We ran r2SCAN meta-GGA on a Ga atom (neighbours O at 1.80, 1.85 and 1.86 Å; nearest metal In at 2.95 Å; 1.65 Å from the defect) with the most spin in its sphere at an O vacancy (charge +1; the missing O was bonded to 2 In and 1 Ga; nearest metals Ga at 1.7 Å, In at 1.9 Å, In at 2.7 Å, Ga at 3.1 Å and Ga at 3.2 Å) in amorphous In-Ga mixed oxide with a molar In-to-Ga ratio of 1:1 (remark: a learned potential made the glass; this form is never the stable one in HSE06) and found that its s contribution to the local spin moment in the PAW sphere is 0.069 electrons, its np↑ − np↓ within the atomic PAW sphere is 0.093 electrons and its net spin of d character in the atom's projector augmented-wave sphere is 0.010 electrons.
We ran HSE06 hybrid DFT on a Sb-for-N substitution in beta-silicon nitride (charge -1, spin 1/2, on the N site with 3 Si at a mean 1.74 Å, about Cs symmetry, nucleus: N with 3 Si at 1.73 to 1.77 Å, 3.09 Å from the atom with the most spin) (remark: this charge is never the stable one) and found that its Np↑ − Np↓ in the atom's PAW sphere is 0.019 electrons.
We ran r²SCAN + Landauer transport on H impurity at the fcc Cu Σ9 (221)[1-10] symmetric tilt GB (interstitial solute, 1.3×10¹⁴ atoms/cm²) (remark: this method missed its lab check on pure metals' clean boundaries; may not be converged) and found that its added area-specific resistance vs. the undoped boundary is 0.020 fΩ m², its ASR (area-specific resistance) is 0.268 fΩ m², its average electron reflection coefficient is 23.4 % and its ballistic Landauer conductance per unit area is 0.8728 ×10¹⁵ S/m².
When the reaction Te(NH2)(g) → Te(g) + NH2(g) is calculated with ωB97M-V//ωB97X-D3(BJ) (remark: not checked against measurements), the BDE at 0 K is 2.24 eV.